{"compound": "orthorhombic ZnHf₂₃N₁₂", "space_group": "Pmm2", "method": "r2SCAN meta-GGA", "enthalpy of formation [eV atom⁻¹]": -1.3}